First-principles data

With hybrid DFT (HSE06), we obtain for the vacancy-Be pair (V_N–Be_B) in cubic BN (charge +1, spin 1/2, about C3v symmetry, nucleus: B with 4 N at 1.52 to 1.59 Å, 2.58 Å from the atom with the most spin, mean of 6 alike) a quadrupole coupling eQVzz/h of ¹¹B of 0.54 MHz, a field-gradient asymmetry η of 0.88, a net spin on the atom (in its Voronoi cell) of 0.002 electrons and a net p spin on the atom (in its PAW sphere) of 0.001 electrons.

Calculations on B on Si's site next to interstitial Na in α-quartz SiO2 [P3221] (charge -1, spin 1/2, about C1 symmetry, nucleus: B with 4 O at 1.44 to 1.51 Å, part of the defect, 5.3 Å from the atom with the most spin) with r2SCAN on HSE06 geometries (remark: this charge is never the stable one) yield a quadrupole coupling eQVzz/h of ¹¹B of -0.73 MHz and a net spin on the atom (in its Voronoi cell) of 0.000 electrons.

With PBEsol on HSE06 geometries, we obtain for the B-Al pair (B_Si–Al_Si) in sinoite (Si2N2O) (charge +1, spin 3/2, about C1 symmetry, nucleus: B with 1 O at 1.43 Å and 3 N at 1.54 to 1.66 Å, part of the defect, 1.59 Å from the atom with the most spin) (remark: the sign means little, as η is near 1) a quadrupole coupling eQVzz/h of ¹¹B of -0.62 MHz.